We ran PBEsol on HSE06 geometries on Co_{B} in c-BN (charge 0, spin 1, about Cs symmetry, nucleus: B with 4 N at 1.51 to 1.57 Å, 2.63 Å from the atom with the most spin) and found that its ¹¹B Fermi contact term A_iso is 0.73 MHz, its b(¹¹B) (A∥ = a + 2b) is 1.03 MHz, its nuclear quadrupole coupling constant of ¹¹B is 0.23 MHz and its site spin magnetisation (Voronoi-cell integration) is 0.010 electrons.